Calculated properties

| Formula | Symmetry | System | Functional | Remark | Result | expt. |
|---|---|---|---|---|---|---|
| cubic perovskite MoBaO₃ | No. 221 | - | DFT-PBE | - | E_f -2.42 eV/atom | formation enthalpy -1234 kJ/mol |
| MgAlLuO4 | I4mm | - | DFT-PBE | - | directionally averaged hole effective mass (harmonic mean) 1.196 m_0 | - |
| FeBi₂ScO₆ | No. 146 | under 20 GPa | DFT-PBEsol | - | near-Fermi-level density of states (DOS, window half-width ≈ 0.2 eV) 0.418 states/eV per atom; electron spin polarization in an energy window around E_F -99.96 %; largest on-site spin moment 0.877 μ_B | - |
| CuAg2AuSn2 | P-3m1 | - | DFT (r2SCAN) | - | near-Fermi-level density of states (DOS, window half-width ≈ 0.2 eV) 0.336 states/eV per atom | - |
| SnSi₇C₈ | No. 6 | -0.75% isotropic strain within the (001) plane | HSE06@PBE | - | calculated minimum direct band gap 2.442 eV | - |
| NiCu2 | I4/mmm | - | MACE-MPA-0 (machine-learned potential) | - | V/N 11.6 A^3/atom | - |
| YSi₂TaO₈ | No. 82 | - | RPBE | doubtful | effective mass of electrons 4.20 m_0 | - |
| Cd₂SeTe | No. 21 | C222 configuration | PET-OMAD-S (machine-learned potential) | - | E_f -0.46 eV/atom | - |